Calculated properties

Calculations on MgCoGaO4 (Imma, no. 74) with DFT-r2SCAN yield a formation energy of -2.09 eV/atom.